First-principles data

interface of PbSn0.75Hf0.25O3 with BaZrO3, pseudomorphic on PbSn0.75Hf0.25O3(001) | a dielectric-dependent hybrid with spin–orbit coupling (remark: this method failed a lab check: barrier for electrons) | electron barrier from PbSn0.75Hf0.25O3 into BaZrO3: 0.620 eV
Si0.09375Ge0.90625/Si on Ge(001) | HSE06 with spin–orbit coupling | electron barrier from Si₀.₀₉₃₇₅Ge₀.₉₀₆₂₅ into Si: -0.774 eV | hole barrier from Si₀.₀₉₃₇₅Ge₀.₉₀₆₂₅ into Si: 0.466 eV | calculated band gap of Si₀.₀₉₃₇₅Ge₀.₉₀₆₂₅: 0.776 eV | calculated band gap of Si: 0.469 eV
interface of GaSb with Hg₀.₃₇₅Cd₀.₅Mg₀.₁₂₅Se, pseudomorphic on GaSb(110) | HSE06 with spin–orbit coupling (remark: this method failed a lab check: barrier for electrons) | electron barrier from GaSb into Hg₀.₃₇₅Cd₀.₅Mg₀.₁₂₅Se: -0.895 eV
interface of CdTe with CdTe₀.₈₇₅S₀.₁₂₅, pseudomorphic on CdTe(110) | HSE06 with spin–orbit coupling | electron barrier from CdTe into CdTe0.875S0.125: -0.242 eV | hole barrier from CdTe into CdTe0.875S0.125: 0.0337 eV | calculated band gap of CdTe: 1.27 eV | calculated band gap of CdTe0.875S0.125: 1.06 eV
In0.1875Al0.0625Ga0.75As/In0.0625Ga0.9375As on GaAs(001) | HSE06 with spin–orbit coupling | electron barrier from In₀.₁₈₇₅Al₀.₀₆₂₅Ga₀.₇₅As into In₀.₀₆₂₅Ga₀.₉₃₇₅As: 0.0545 eV | hole barrier from In₀.₁₈₇₅Al₀.₀₆₂₅Ga₀.₇₅As into In₀.₀₆₂₅Ga₀.₉₃₇₅As: 0.0152 eV | calculated band gap of In₀.₁₈₇₅Al₀.₀₆₂₅Ga₀.₇₅As: 1.12 eV | calculated band gap of In₀.₀₆₂₅Ga₀.₉₃₇₅As: 1.19 eV
interface of Ga₀.₄₃₇₅In₀.₅₆₂₅As with In₀.₆₈₇₅Al₀.₁₈₇₅Ga₀.₁₂₅As₀.₈₁₂₅Sb₀.₁₈₇₅, pseudomorphic on InP(001) | HSE06 with spin–orbit coupling | electron barrier from Ga0.4375In0.5625As into In0.6875Al0.1875Ga0.125As0.8125Sb0.1875: 0.189 eV | hole barrier from Ga0.4375In0.5625As into In0.6875Al0.1875Ga0.125As0.8125Sb0.1875: -0.209 eV | calculated band gap of Ga0.4375In0.5625As: 0.601 eV | calculated band gap of In₀.₆₈₇₅Al₀.₁₈₇₅Ga₀.₁₂₅As₀.₈₁₂₅Sb₀.₁₈₇₅: 0.581 eV
interface of AlSb₀.₈₇₅As₀.₁₂₅ with AlSb₀.₁₂₅As₀.₈₇₅, pseudomorphic on AlAs₀.₅Sb₀.₅(110) | HSE06 with spin–orbit coupling | electron barrier from AlSb0.875As0.125 into AlSb0.125As0.875: 0.0692 eV | hole barrier from AlSb0.875As0.125 into AlSb0.125As0.875: 0.623 eV | calculated band gap of AlSb0.875As0.125: 0.936 eV | calculated band gap of AlSb0.125As0.875: 1.63 eV
interface of In₀.₁₂₅Al₀.₆₈₇₅Ga₀.₁₈₇₅N with GaN, pseudomorphic on GaN(0001) | HSE06 with spin–orbit coupling | electron barrier from In₀.₁₂₅Al₀.₆₈₇₅Ga₀.₁₈₇₅N into GaN: -0.347 eV | calculated band gap of GaN: 3.22 eV
interface of In₀.₁₈₇₅Al₀.₀₆₂₅Ga₀.₇₅As with Al₀.₃₇₅Ga₀.₆₂₅As₀.₇₅Sb₀.₂₅, pseudomorphic on GaAs(001) | HSE06 with spin–orbit coupling | electron barrier from In₀.₁₈₇₅Al₀.₀₆₂₅Ga₀.₇₅As into Al₀.₃₇₅Ga₀.₆₂₅As₀.₇₅Sb₀.₂₅: 0.472 eV | hole barrier from In₀.₁₈₇₅Al₀.₀₆₂₅Ga₀.₇₅As into Al₀.₃₇₅Ga₀.₆₂₅As₀.₇₅Sb₀.₂₅: -0.181 eV | calculated band gap of In₀.₁₈₇₅Al₀.₀₆₂₅Ga₀.₇₅As: 1.12 eV | calculated band gap of Al₀.₃₇₅Ga₀.₆₂₅As₀.₇₅Sb₀.₂₅: 1.41 eV
interface of In₀.₆₂₅Ga₀.₃₇₅As₀.₉₃₇₅P₀.₀₆₂₅ with In₀.₆₂₅Al₀.₃₇₅As₀.₉₃₇₅P₀.₀₆₂₅, pseudomorphic on GaSb(001) | HSE06 with spin–orbit coupling | electron barrier from In₀.₆₂₅Ga₀.₃₇₅As₀.₉₃₇₅P₀.₀₆₂₅ into In₀.₆₂₅Al₀.₃₇₅As₀.₉₃₇₅P₀.₀₆₂₅: 0.432 eV | hole barrier from In₀.₆₂₅Ga₀.₃₇₅As₀.₉₃₇₅P₀.₀₆₂₅ into In₀.₆₂₅Al₀.₃₇₅As₀.₉₃₇₅P₀.₀₆₂₅: 0.217 eV | calculated band gap of In₀.₆₂₅Ga₀.₃₇₅As₀.₉₃₇₅P₀.₀₆₂₅: 0.180 eV | calculated band gap of In₀.₆₂₅Al₀.₃₇₅As₀.₉₃₇₅P₀.₀₆₂₅: 0.829 eV
interface of Ga₀.₆₂₅In₀.₃₇₅As with GaAs, pseudomorphic on GaAs(110) | HSE06 with spin–orbit coupling | electron barrier from Ga0.625In0.375As into GaAs: 0.241 eV | hole barrier from Ga0.625In0.375As into GaAs: 0.193 eV | calculated band gap of Ga0.625In0.375As: 0.871 eV | calculated band gap of GaAs: 1.30 eV
In0.4375Ga0.5625Sb/In0.25Al0.75Sb on In0.25Al0.75Sb(001) | HSE06 with spin–orbit coupling | electron barrier from In₀.₄₃₇₅Ga₀.₅₆₂₅Sb into In₀.₂₅Al₀.₇₅Sb: 0.800 eV | hole barrier from In₀.₄₃₇₅Ga₀.₅₆₂₅Sb into In₀.₂₅Al₀.₇₅Sb: 0.361 eV | calculated band gap of In₀.₄₃₇₅Ga₀.₅₆₂₅Sb: 0.256 eV | calculated band gap of In₀.₂₅Al₀.₇₅Sb: 1.42 eV
interface of β-Ga2O3 with β-AlGa0.75In0.25O3, pseudomorphic on β-AlGa0.75In0.25O3(010) | a dielectric-dependent hybrid with spin–orbit coupling | electron barrier from β-Ga2O3 into β-AlGa0.75In0.25O3: 0.622 eV | calculated band gap of β-Ga₂O₃: 5.11 eV | calculated band gap of β-AlGa0.75In0.25O3: 5.80 eV
interface of KNb₀.₅Ta₀.₅O₃ with Y₀.₅La₀.₅ScO₃, pseudomorphic on KNbO₃(001) | a dielectric-dependent hybrid with spin–orbit coupling (remark: this method failed a lab check: barrier for electrons) | electron barrier from KNb0.5Ta0.5O3 into Y0.5La0.5ScO3: 2.97 eV
interface of GaAs with Al₀.₁₂₅Ga₀.₈₇₅As₀.₇₅P₀.₂₅, pseudomorphic on GaAs(110) | HSE06 with spin–orbit coupling | electron barrier from GaAs into Al₀.₁₂₅Ga₀.₈₇₅As₀.₇₅P₀.₂₅: 0.152 eV | hole barrier from GaAs into Al₀.₁₂₅Ga₀.₈₇₅As₀.₇₅P₀.₂₅: 0.153 eV | calculated band gap of GaAs: 1.30 eV | calculated band gap of Al₀.₁₂₅Ga₀.₈₇₅As₀.₇₅P₀.₂₅: 1.61 eV
interface of Cd₀.₄₃₇₅Mg₀.₅₆₂₅S₀.₂₅Te₀.₇₅ with ZnTe, pseudomorphic on ZnTe(001) | HSE06 with spin–orbit coupling | electron barrier from Cd₀.₄₃₇₅Mg₀.₅₆₂₅S₀.₂₅Te₀.₇₅ into ZnTe: 0.529 eV | hole barrier from Cd₀.₄₃₇₅Mg₀.₅₆₂₅S₀.₂₅Te₀.₇₅ into ZnTe: -0.386 eV | calculated band gap of Cd₀.₄₃₇₅Mg₀.₅₆₂₅S₀.₂₅Te₀.₇₅: 1.85 eV | calculated band gap of ZnTe: 1.99 eV
interface of β-Ga1.25Al0.75O3 with β-Ga0.75Al1.25O3, pseudomorphic on β-Ga1.25Al0.75O3(−201) | a dielectric-dependent hybrid with spin–orbit coupling | electron barrier from β-Ga1.25Al0.75O3 into β-Ga0.75Al1.25O3: 0.477 eV | calculated band gap of β-Ga1.25Al0.75O3: 5.95 eV | calculated band gap of β-Ga0.75Al1.25O3: 6.58 eV
Al0.5625Ga0.4375N/GaN on Al0.25Ga0.75N(10−10) | HSE06 with spin–orbit coupling | electron barrier from Al₀.₅₆₂₅Ga₀.₄₃₇₅N into GaN: -0.567 eV | calculated band gap of Al₀.₅₆₂₅Ga₀.₄₃₇₅N: 4.29 eV | calculated band gap of GaN: 3.31 eV
interface of Ga₀.₅In₀.₅P with In₀.₃₇₅Al₀.₃₇₅Ga₀.₂₅As, pseudomorphic on GaAs(001) | HSE06 with spin–orbit coupling | electron barrier from Ga0.5In0.5P into In0.375Al0.375Ga0.25As: -0.141 eV | hole barrier from Ga0.5In0.5P into In0.375Al0.375Ga0.25As: -0.420 eV | calculated band gap of Ga0.5In0.5P: 1.94 eV | calculated band gap of In₀.₃₇₅Al₀.₃₇₅Ga₀.₂₅As: 1.38 eV
interface of GaSb₀.₉₃₇₅As₀.₀₆₂₅ with Ga₀.₅In₀.₅As, pseudomorphic on InP(001) | HSE06 with spin–orbit coupling | electron barrier from GaSb0.9375As0.0625 into Ga0.5In0.5As: -0.807 eV | hole barrier from GaSb0.9375As0.0625 into Ga0.5In0.5As: 0.771 eV | calculated band gap of GaSb0.9375As0.0625: 0.688 eV | calculated band gap of Ga0.5In0.5As: 0.652 eV
interface of AlAs with InP, pseudomorphic on In₀.₅Al₀.₅P(110) | HSE06 with spin–orbit coupling | electron barrier from AlAs into InP: -0.264 eV | hole barrier from AlAs into InP: -0.343 eV | calculated band gap of AlAs: 1.99 eV | calculated band gap of InP: 1.38 eV
interface of Hg₀.₃₁₂₅Mg₀.₆₈₇₅Se₀.₂₅Te₀.₇₅ with Al₀.₁₈₇₅In₀.₈₁₂₅Sb, pseudomorphic on Cd₀.₃₁₂₅Mg₀.₆₈₇₅Te(110) | HSE06 with spin–orbit coupling (remark: this method failed a lab check: barrier for electrons) | electron barrier from Hg0.3125Mg0.6875Se0.25Te0.75 into Al0.1875In0.8125Sb: -0.101 eV
interface of Mg₀.₅Cd₀.₅S with Mg₀.₈₁₂₅Zn₀.₁₈₇₅S, pseudomorphic on GaAs(001) | HSE06 with spin–orbit coupling | electron barrier from Mg0.5Cd0.5S into Mg0.8125Zn0.1875S: 0.715 eV | hole barrier from Mg0.5Cd0.5S into Mg0.8125Zn0.1875S: 0.318 eV | calculated band gap of Mg0.5Cd0.5S: 3.13 eV | calculated band gap of Mg0.8125Zn0.1875S: 4.16 eV
interface of In₀.₆₈₇₅Ga₀.₃₁₂₅As₀.₅₆₂₅Sb₀.₄₃₇₅ with Ga₀.₈₁₂₅Al₀.₁₈₇₅Sb, pseudomorphic on GaSb(001) | HSE06 with spin–orbit coupling | electron barrier from In0.6875Ga0.3125As0.5625Sb0.4375 into Ga0.8125Al0.1875Sb: 0.767 eV | hole barrier from In0.6875Ga0.3125As0.5625Sb0.4375 into Ga0.8125Al0.1875Sb: -0.144 eV | calculated band gap of In₀.₆₈₇₅Ga₀.₃₁₂₅As₀.₅₆₂₅Sb₀.₄₃₇₅: 0.178 eV | calculated band gap of Ga0.8125Al0.1875Sb: 0.800 eV
interface of AlP₀.₆₂₅As₀.₃₇₅ with Ga₀.₉₃₇₅In₀.₀₆₂₅As, pseudomorphic on GaAs(001) | HSE06 with spin–orbit coupling | electron barrier from AlP0.625As0.375 into Ga0.9375In0.0625As: 0.0955 eV | hole barrier from AlP0.625As0.375 into Ga0.9375In0.0625As: -0.799 eV | calculated band gap of AlP0.625As0.375: 1.90 eV | calculated band gap of Ga0.9375In0.0625As: 1.19 eV
interface of Ag₀.₅Na₀.₅TaO₃ with KTaO₃, pseudomorphic on BaTiO₃(001) | a dielectric-dependent hybrid with spin–orbit coupling (remark: this method failed a lab check: barrier for electrons) | electron barrier from Ag0.5Na0.5TaO3 into KTaO3: -0.266 eV
interface of GaSb with In₀.₅Ga₀.₅As₀.₃₇₅Sb₀.₆₂₅, pseudomorphic on GaSb(001) | HSE06 with spin–orbit coupling | electron barrier from GaSb into In₀.₅Ga₀.₅As₀.₃₇₅Sb₀.₆₂₅: -0.437 eV | hole barrier from GaSb into In₀.₅Ga₀.₅As₀.₃₇₅Sb₀.₆₂₅: 0.131 eV | calculated band gap of GaSb: 0.589 eV | calculated band gap of In₀.₅Ga₀.₅As₀.₃₇₅Sb₀.₆₂₅: 0.284 eV
interface of Cd0.125Zn0.875Se with Mg0.0625Zn0.9375Se, pseudomorphic on Cd0.125Zn0.875Se(001) | HSE06 with spin–orbit coupling | electron barrier from Cd0.125Zn0.875Se into Mg0.0625Zn0.9375Se: 0.132 eV | hole barrier from Cd0.125Zn0.875Se into Mg0.0625Zn0.9375Se: 0.0511 eV | calculated band gap of Cd0.125Zn0.875Se: 2.14 eV | calculated band gap of Mg0.0625Zn0.9375Se: 2.32 eV
InP/In0.625Al0.375P0.625Sb0.375 on InP(001) | HSE06 with spin–orbit coupling | electron barrier from InP into In₀.₆₂₅Al₀.₃₇₅P₀.₆₂₅Sb₀.₃₇₅: 0.469 eV | hole barrier from InP into In₀.₆₂₅Al₀.₃₇₅P₀.₆₂₅Sb₀.₃₇₅: -0.524 eV | calculated band gap of InP: 1.38 eV | calculated band gap of In₀.₆₂₅Al₀.₃₇₅P₀.₆₂₅Sb₀.₃₇₅: 1.33 eV
interface of Ge0.875Si0.125 with Ge0.75Si0.25, pseudomorphic on Ge0.75Si0.25(110) | HSE06 with spin–orbit coupling | electron barrier from Ge0.875Si0.125 into Ge0.75Si0.25: -0.0143 eV | hole barrier from Ge0.875Si0.125 into Ge0.75Si0.25: 0.130 eV | calculated band gap of Ge0.875Si0.125: 0.826 eV | calculated band gap of Ge0.75Si0.25: 0.943 eV
interface of Ga₀.₅In₀.₅P with In₀.₅Ga₀.₅As₀.₁₂₅P₀.₈₇₅, pseudomorphic on GaAs(001) | HSE06 with spin–orbit coupling | electron barrier from Ga0.5In0.5P into In0.5Ga0.5As0.125P0.875: -0.0572 eV | hole barrier from Ga0.5In0.5P into In0.5Ga0.5As0.125P0.875: -0.0997 eV | calculated band gap of Ga0.5In0.5P: 1.94 eV | calculated band gap of In₀.₅Ga₀.₅As₀.₁₂₅P₀.₈₇₅: 1.78 eV
interface of In₀.₁₈₇₅Al₀.₁₂₅Ga₀.₆₈₇₅As with In₀.₁₂₅Al₀.₁₂₅Ga₀.₇₅As₀.₉₃₇₅Sb₀.₀₆₂₅, pseudomorphic on GaAs(001) | HSE06 with spin–orbit coupling | electron barrier from In₀.₁₈₇₅Al₀.₁₂₅Ga₀.₆₈₇₅As into In₀.₁₂₅Al₀.₁₂₅Ga₀.₇₅As₀.₉₃₇₅Sb₀.₀₆₂₅: 0.0312 eV | hole barrier from In₀.₁₈₇₅Al₀.₁₂₅Ga₀.₆₈₇₅As into In₀.₁₂₅Al₀.₁₂₅Ga₀.₇₅As₀.₉₃₇₅Sb₀.₀₆₂₅: -0.102 eV | calculated band gap of In₀.₁₈₇₅Al₀.₁₂₅Ga₀.₆₈₇₅As: 1.23 eV | calculated band gap of In₀.₁₂₅Al₀.₁₂₅Ga₀.₇₅As₀.₉₃₇₅Sb₀.₀₆₂₅: 1.16 eV